First-principles data

α-sodium vanadium trioxide (C2/c) was studied in r²SCAN, where its volumetric mass density equals 2.92 g/cm3, its E_hull (compound itself excluded from the hull) equals -63 meV/atom and its cohesive energy Ec equals 5.36 eV per atom. As measured, it has a density of 2.91 g/cm³ (α, monoclinic, single crystal, directly measured).
hexagonal lithium copper arsenide (Li2CuAs) (P63/mmc) was studied in r2SCAN+rVV10, where its volume per atom equals 15 Å3/atom.